In experiments on unstrained WO3 (P21/c), the electron mass is 0.9 m_e (298 K, approximate value). Within DFT (PBEsol), WO3 (Pm-3m) (+0.5% biaxial strain in the (001) plane) (remark: doubtful) is found to have a me* of 0.23 m_0.